CuTe2Br (P21/c) by PBE+D3(BJ) -> mean distance d_avg of the 2 nearest atoms from the Br site 2.486 Å
Cr2Br5 (C2/c, No. 15) by DFT-PBE -> mean distance d_avg of the 2 nearest atoms from the Br site 2.539 Å